Task: estimate the PBEsol on HSE06 geometries result for Cl on O's site next to a vacancy of O in monoclinic ZrO2 (P21/c) (charge +2, spin 1/2, on the O site with 3 Zr at a mean 2.09 Å and the O site with 3 Zr at a mean 2.09 Å, about C1 symmetry, nucleus: Zr with 6 O at 2.03 to 2.28 Å, 3.48 Å from the atom with the most spin) (remark: hardly checked against measurements for such a metal; much of the isotropic part may be the PAW potential's error; the isotropic part is numerically unsure by about 3 MHz; the orbital term is left out, and may be large; the isotropic part lacks core polarization).
Answer: ⁹¹Zr isotropic hyperfine coupling constant -57.4 MHz

Task: estimate the rev-vdW-DF2 result for SiH4* on Ir(211) at an acac precoverage of 1.6 nm⁻² (1.82 nm² cell, acac: acetylacetonate) (remark: the layer rearranges into a lower form than its reference; it may split as it lands; the search may have missed a lower arrangement of the layer).
Answer: length of the Si–H bond in the adsorbed state 1.49 Å